First-principles data

[ωB97X-D3(BJ)] reactant complex (RC) for the ligand-exchange reaction PtHF5 + AlH3 → PtH2F4 + AlH2F in the gas phase, triplet (remark: a species has a lower, rearranged form): entropy at 298 K and 1 bar relative to the separated reactants = -153.0 J/(mol K)
[DFT (PBEsol)] V/N co-substituted rutile TiO2 (1 Ti-site V and 1 O-site N per 16 f.u.), lowest arrangement found, stress-free, space group Cm, the ideal rutile cell's axes a ≤ b (remark: not checked against measurements; undoped rutile TiO2 comes out much too soft; includes local shifts around the defects): mean polar displacement of Ti along a = 0.008 Å, mean polar displacement of Ti along b = 0.008 Å, mean polar displacement of Ti along c = 0.069 Å
[LAK on r2SCAN geometries] Ga2O3 in the amorphous state, O atom (bonded to 4 Ga at 1.84 to 2.22 Å), defect-free, quenched sample 8 (remark: such values missed their lab check; a learned potential made the glass): quadrupole coupling C_Q of ¹⁷O = -3.18 MHz
[HSE06 on r2SCAN geometries] InGaZnO4 (amorphous, quench rate = 3 K/ps), Zn atom (bonded to 4 O; 3.70 Å from the defect) at an O vacancy (charge +2; the missing O was bonded to 2 In, 1 Ga and 1 Zn; nearest metals Zn at 2.3 Å, Ga at 2.3 Å, In at 2.4 Å, In at 2.4 Å and Zn at 3.7 Å) (remark: such values missed their lab check; a learned potential made the glass): quadrupole coupling C_Q of ⁶⁷Zn = 29.3 MHz
[r2SCAN+rVV10] ZnO:Be (25 cat%), layered hexagonal structure with the layers fixed flat, clamped to the wurtzite phase's (0001) plane at +3% biaxial strain, one quasi-random Zn36Be12O48 cell: mean Bader charge of Zn = 1.31 e, mean Bader charge of Be = 1.76 e, mean Bader charge of O = -1.42 e
[PBEsol on HSE06 geometries] monoclinic HfO2 [P21/c], Lu on Hf's site next to Sc on Hf's site, charge -1, spin 1/2, about C1 symmetry, nucleus: O with 1 Sc at 2.10 Å, 1 Hf at 2.20 Å and 1 Lu at 2.24 Å, with the most spin (remark: this charge is never the stable one): isotropic ¹⁷O hyperfine coupling a = -18.8 MHz, axial ¹⁷O hyperfine coupling b (A∥ = a + 2b) = -78.3 MHz, quadrupole coupling eQVzz/h of ¹⁷O = -8.94 MHz, net spin on the atom (in its Voronoi cell) = 0.539 electrons
[PBE0-D3(BJ) on r2SCAN+rVV10 geometries] densified amorphous SiO2, reaction Si-O + H2 → Si-H + H-O of one molecule with one Si-O bond, at one 1.65 Å bond picked for a low transition state, with the attacked Si bonded to 4 O, and the leaving O to 2 Si at an angle of 123° to the bond (remark: the glass is a bond-switching model): theoretical gap of the cell at Γ (before the molecule comes) = 8.34 eV, theoretical gap of the cell at Γ (with the molecule beside it, before it reacts) = 8.39 eV, theoretical gap of the cell at Γ (at the transition state) = 8.15 eV, theoretical gap of the cell at Γ (in the product) = 8.15 eV
[DFT (r2SCAN)] GaN:Y (P63mc, [Y] = 2.7×10²¹ cm⁻³, 6.25% of Ga sites), periodic array of neutral dopants, at the undoped r2SCAN lattice, no spin-orbit coupling (remark: not checked against measurements): band velocity relative to the undoped band's (corrected for the array's band folding, conduction band, at the level that one electron per dopant would reach) = 0.98, spectral weight kept by the unfolded band (conduction band, at the level that one electron per dopant would reach) = 89 %, share of the band on Y (conduction band, at the level that one electron per dopant would reach) = 3.1 %, share of the band on the replaced atom before doping (conduction band, at the level that one electron per dopant would reach) = 2.2 %
[HSE06 on r2SCAN geometries] a-In–Ga–Zn–O with cation ratio In:Ga:Zn = 1:2:1, Ga atom (bonded to 4 O; 2.24 Å from the defect) at interstitial H (charge -1; as a hydroxyl; nearest metals Zn at 2.2 Å, Ga at 2.2 Å, In at 2.7 Å, Zn at 2.8 Å and Ga at 3.1 Å) (remark: such values missed their lab check; a learned potential made the glass; metals trap two of the electrons, and in HSE06 such forms are almost never as stable as charge +1): quadrupole coupling C_Q of ⁷¹Ga = -20.2 MHz
[DFT (r2SCAN)] Be [P6_3/mmc], in shear on (0001) along [2-1-10], other stresses relaxed: true shear stress (at 1.4% shear strain) = 2.45 GPa, true shear stress (at 3.5% shear strain) = 6.03 GPa, true shear stress (at 7% shear strain) = 11.5 GPa, true shear stress (at 10.5% shear strain) = 16.1 GPa, true shear stress (at 14% shear strain) = 19.2 GPa, true shear stress (at 15.8% shear strain) = 19.9 GPa
[HSE06 ΔSCF on r2SCAN+rVV10 geometries] hydroxylated monoclinic ZrO2(-111), with 4.5 bridging OH per nm², C atom (bonded to 3 H and N; C-N 1.42 Å) of intact adsorbed Ta(NMe2)5, coverage 0.75 per nm² (remark: not checked against measurements; at best metastable, as a reacted form is lower; a bond of the surface opens): core-level C 1s binding-energy shift (relative to C bonded to 3 H and N in gaseous Ta(NMe2)5) = -0.87 eV
[HISS] V_O–Cl pair near the monoclinic HfO2(001)/amorphous SiO2 heterointerface, 0.7 Å into the monoclinic HfO2 from interface 1 (remark: one site in one model; the same calculation in HSE06 missed its lab check): transition level above valence band of monoclinic HfO2 (0/-1) = 6.19 eV
[PBEsol on HSE06 geometries] HfZrO4 [Pc], N(O)-Sc(Hf) associate, polar orthorhombic phase, Hf and Zr in alternate (001) planes, charge +3, spin 1/2, on the O site with 2 Hf and 1 Zr at a mean 2.11 Å, about C1 symmetry, nucleus: O with 1 N at 1.35 Å, 1 Sc at 2.25 Å and 2 Zr at 2.31 to 2.45 Å, 1.35 Å from the atom with the most spin: isotropic ¹⁷O hyperfine coupling a = -9.77 MHz, axial ¹⁷O hyperfine coupling b (A∥ = a + 2b) = -26.0 MHz, quadrupole coupling eQVzz/h of ¹⁷O = -11.6 MHz, net spin on the atom (in its Voronoi cell) = 0.150 electrons
[LAK on r2SCAN geometries] amorphous Ga-Zn oxide (Ga:Zn = 1:5), H atom (of a hydroxyl; nearest O at 1.008 and 1.65 Å; its O has Zn at 1.98 Å (which has 4 O), Zn at 2.02 Å (4 O), Zn at 2.03 Å (4 O)) at interstitial H (charge +1; as a hydroxyl; nearest metals Zn at 2.4 Å, Zn at 2.5 Å, Zn at 2.5 Å, Zn at 2.6 Å and Zn at 2.6 Å) (remark: such values missed their lab check, which had only other elements; a learned potential made the glass): quadrupole coupling C_Q of ²H = 0.172 MHz, field-gradient asymmetry η = 0.03
[transition-state theory on RPBE with r2SCAN+rVV10's prefactor] Y monomer on Ag(111) (remark: the same calculation in r2SCAN+rVV10 missed its lab check on barriers; only a scale, as the barrier is under 3 kT): rate per path of hopping in the easiest direction (25 °C) = 1.2e+12 s⁻¹, rate per path of hopping in the easiest direction (100 °C) = 1.3e+12 s⁻¹, rate per path of hopping in the easiest direction (250 °C) = 1.4e+12 s⁻¹, rate per path of hopping in the easiest direction (400 °C) = 1.4e+12 s⁻¹
[ωB97M-V/SMD//B3LYP-D4] the intermediate in the aqueous cleavage of the Ge-Si bond of Ge(OH)F2-SiH3 (a cluster model of SiGe) by water, 3 further explicit waters, in pure water, associative path; at this point: adduct: Ge-Si Wiberg bond order (bond to the leaving group) = 0.91, intrinsic atomic orbital charge on the central Ge = 1.38 e, intrinsic atomic orbital charge on the leaving Si = 0.42 e
[r2SCAN+rVV10] adsorbate-free Ir(111), band of the C-C stretch of CH bonded to two C and Ir (mixed with the bend of CH bonded to two C and Ir; the higher in wavenumber of 2 such; one mode per cell) at the reacting site before the step C5H5* + H* → CpH (earlier: CpH dissociates at a bond to H), 1.0 nm² cell: mean length of the stretching bonds = 1.456 Å, Cartesian force constant between the bond's two atoms (along the bond) = 24.0 eV/Å², share of the named motion in the band = 55 %
[B3LYP-D4/C-PCM with no outer waters] aqueous [Cu(C3H4N2)3(H2O)2]²⁺ ion, square pyramidal, doublet, ligand bound by 3 ring N, protonated at ring N ×3; ligand, in any protonation state: imidazole: highest harmonic wavenumber = 3841 cm-1
[B3LYP-D4/C-PCM] first intermediate in the aqueous cleavage of the Si-Si bond of SiHF-Si on an edge of a ten-atom cage cut from silicon and capped with H, as on a (100) face (a cluster model of silicon) by water (helped by H3PO4), 3 further explicit waters, etchant at 1 mol/L, associative path; at this point: adduct: Si-Si distance (bond to the leaving group) = 2.497 Å, Si-O distance (new bond) = 1.729 Å, angle between the new bond and the bond to the leaving group = 92 degrees
[r2SCAN ΔSCF on r2SCAN+rVV10 geometries] hydroxylated hexagonal La2O3(0001) with a surface OH concentration of 10.0 × 10¹⁴ cm⁻², C atom (in C2H6AlO; bonded to 3 H and C) of the adsorbed product of the step O-AlEt2* + H2O → O-AlEt(OH)* + C2H6 (earlier: AlEt3 monomer binds at O-H and loses Et as C2H6), coverage 0.83 per nm² (remark: its lab check passed, but had no case like this; one of several forms of this termination; the surface is metastable, as it has a lower form; the product may have lower forms; a little less sure, as it converged slowly): core-level C 1s binding energy (from the vacuum level of the adsorbate-free surface, calibrated to one measured line) = 289.05 eV
[PBEsol on HSE06 geometries] corundum (Al2O3), Mg(Al)-Zn(Al) associate, charge -1, spin 1/2, about C1 symmetry (remark: HSE06, which gave the structure, may spread the hole too far): net spin on all the Al atoms = 0.00 electrons, net spin on all the Mg atoms = 0.00 electrons, net spin on all the O atoms = 0.88 electrons, net spin on all the Zn atoms = 0.13 electrons
[DFT (PBEsol)] interstitial Cu at the Σ5 (210)[001] symmetric tilt grain boundary in rock-salt TiN, one solute atom per 0.80 nm² (remark: not checked against measurements): Rice-Wang change in the work of separation per solute atom (negative if embrittling) (solute at its most stable site on either fracture surface) = 0.34 eV
[DD-PBE0 on HSE06 geometries] BN [F-43m], C on N's site next to O on N's site, charge +1, spin 1/2, about C1 symmetry, nucleus: N with 4 B at 1.56 to 1.59 Å, 2.51 Å from the atom with the most spin: isotropic ¹⁴N hyperfine coupling a = 5.37 MHz, axial ¹⁴N hyperfine coupling b (A∥ = a + 2b) = 3.15 MHz, quadrupole coupling eQVzz/h of ¹⁴N = 0.33 MHz, net spin on the atom (in its Voronoi cell) = 0.050 electrons
[DFT (r2SCAN)] Ta [Im-3m], P(i) migration, at the highest saddle for diffusion in three dimensions, P next to 8 Ta: vibrational energy ħω of P in the fixed host (lower of two modes across the path) = 58 meV, vibrational energy ħω of P in the fixed host (higher of two modes across the path) = 58 meV